At the LDA level, Cd1 Mn1 Se2 (P3m1, No. 156) shows a formation energy per atom of -0.37 eV/atom.

At the PET-OMat-S (machine-learned potential) level, LaAgOS (lanthanum silver oxysulfide) (P3m1, No. 156) ((0001)-plane biaxial strain: +0.8%) shows a lowest zone-centre optic mode frequency (negative when imaginary) of 25.71 1/cm.

At the PET-OMat-S (machine-learned potential) level, As2 Ge1 K1 Na1 (Ima2, No. 46) shows a formation energy per atom of -0.32 eV/atom.

At the PBE+D3(BJ) level, Cd1 Cl4 Hg1 (P-4m2, No. 115) (remark: doubtful: the cell is unstable against strain in DFT) shows an elastic stiffness c11 of 40.69 GPa, an elastic stiffness c12 of 36.45 GPa, an elastic stiffness c13 of 22.18 GPa, an elastic stiffness c33 of 15.47 GPa and an elastic stiffness c44 of -23.91 GPa.

According to GGA-PBEsol, O6 Re1 W1 (Pmma, No. 51) (ε_[100] = +1%, uniaxial) has a lattice parameter a of 5.387 Å, a length of lattice vector b of 3.772 Å, a lattice parameter c of 10.60 Å, a mass density of 7.186 g cm⁻³, an average nearest-neighbor distance ⟨d$_{NN}$⟩ of 1.879 Å and a shortest W–X distance (X in the first shell) of 1.886 Å.

At the SCAN level, WTi2ZrN4 (P2/m) (remark: doubtful: it includes the strain energy of another functional's geometry) shows a formation energy per atom of -1.43 eV/atom.

According to r²SCAN, LaAu (Cmcm) (+6.75% shear strain between [100] and [001]) has an average nearest-neighbor distance ⟨d$_{NN}$⟩ of 3.071 Å, a shortest Au–X distance (X in the first shell) of 3.071 Å and a longest center-to-vertex distance in the Au coordination polyhedron of 3.275 Å.

At the SevenNet-0 (machine-learned potential) level, Lu1 O6 Y3 (R3, No. 146) ((0001)-plane biaxial strain: +2.4%) shows an average volume per atom of 14.9 A^3/atom.

At the HSE06@PBE level, Pt1 S4 Zr1 (P2/m, No. 10) (biaxially strained by -3% in the (100) plane, cell otherwise fixed) shows a calculated band-gap energy of 0.93 eV.

Experiment gives CaTiO3 (GdFeO3-type perovskite, Pnma) a bulk modulus of 171 GPa (isothermal, from high-pressure compression). According to r²SCAN, CaTiO$_3$ (calcium titanate) (Pm-3m, No. 221) (lattice parameters set to SrTiO$_3$ values) has a bulk modulus of 162 GPa.

At the GGA-PBE level, Pb2TiRuO6 (Fm-3m) shows an average volume per atom of 12.5 A^3/atom.

As measured, unstrained Te (hexagonal-rhombohedral, metallic, P3121) has a density of 6.24 g/cm³. As measured, unstrained Te (trigonal, P3121) has a = 4.457, c = 5.929 Å (300 K). At the PBE+D3(BJ) level, tellurium-I ((0001)-plane biaxial strain: +2.4%) shows a lattice parameter a of 4.419 Å, a lattice parameter c of 5.858 Å, a mass density of 6.417 g cm⁻³, an average nearest-neighbor distance ⟨d$_{NN}$⟩ of 2.904 Å, a shortest Te–X distance (X in the first shell) of 2.904 Å and a longest center-to-vertex distance in the Te coordination polyhedron of 2.904 Å.